HSE06 predicts that an O vacancy (VO) in bixbyite indium oxide (charge +1, spin 1/2, about C1 symmetry, nucleus: In with 5 O at 2.07 to 2.20 Å, 3.56 Å from the atom with the most spin) (remark: probably depends on the cell's size; the isotropic part lacks core polarization) has a ¹¹⁵In HFC tensor principal value closest to zero of 495 MHz, a ¹¹⁵In A-tensor principal component (middle in magnitude) of 496 MHz and a principal ¹¹⁵In hyperfine coupling constant of largest magnitude of 516 MHz.